We ran hybrid DFT (HSE06) on the Hᵢ defect in wurtzite beryllium oxide (charge state -1) and found that its radial distance R of the 3 nearest Be atoms from H is 1.43 Å, its H–Be bond-stretching stiffness for each of the 3 Be atoms closest to H is 3.8 eV/Å², its radial distance R of the 3 nearest O atoms from H is 2.00 Å, its H–O bond-stretching stiffness for each of the 3 O atoms closest to H is 5.0 eV/Å², its H–O distance (4th to 6th nearest O atoms) is 2.03 Å and its H–O stretching force constant for the 4th to 6th nearest O atoms is 5.6 eV/Å².